silicon, Sc at an interstitial site (Scᵢ), charge +1, spin 1, about C3v symmetry, nucleus: Sc with 10 Si at 2.50 to 2.82 Å, part of the defect and with the most spin / PBEsol on HSE06 geometries (remark: not checked against measurements; the ground state is unsure) / e²qQ/h of ⁴⁵Sc -3.87 MHz